With GGA-PBEsol, we obtain for Al3PAs2 [Imm2] a volume of 22 Å³/atom.

With r2SCAN+SOC, we obtain for Sn2Si3 [Imm2] (at 6 GPa) a volume of 24 Å³/atom.

Calculations on In4Al2PAs5 [P3m1] with LDA yield a volume of 25 Å³/atom.

Calculations on LaCu2Zn2 [I4/mmm] with r²SCAN yield a volume of 18 Å³/atom.

Calculations on Cd4Zn2Se2Te3S [P1] ((100) biaxial strain, ε = -1%) with MACE-MPA-0 (machine-learned potential) yield a volume of 30 Å³/atom.

Calculations on Mg3PbSe4 [Pmmm] with HSE06 yield a volume of 23 Å³/atom.

Calculations on B5N3P2 [Imm2] with PET-MAD-S 1.6 (machine-learned potential) yield a volume of 8 Å³/atom.

Calculations on TiAu3 [Fmmm] with r²SCAN yield a volume of 17 Å³/atom.